First-principles data

Within r2SCAN+rVV10, the (0001) surface of hexagonal (P-3m1) La2O3 (bare, lowest termination found) (remark: not checked against measurements) is found to have a surface energy per unit area of 0.97 J/m². Within r2SCAN+rVV10, the (210) surface of brookite (Pbca) TiO2 (long axis along a, Δμ$_{H2O}$ = -1.0 eV relative to an isolated molecule's energy at 0 K, lowest-energy termination) (remark: this method missed its lab check) is found to have a surface energy per unit area of 0.84 J/m².